Within r²SCAN, As3 Cu1 Pb2 [Cc, No. 9] (+3% biaxial strain in the (010) plane, other dimensions held) (remark: without LO-TO splitting) is found to have a top zone-centre optical mode of 203 cm⁻¹.